Calculated properties

[PBEsol at r²SCAN's lattice] zinc blende GeSi, O–P complex (O_i–P_Ge), ordered alloy, charge -1, C2v: average O–Si bond length (2 bonds of the defect O, 64-site supercell, single k-point) = 1.744 angstrom, average P–Si bond length (2 bonds of the defect P, 64-site supercell, single k-point) = 2.291 angstrom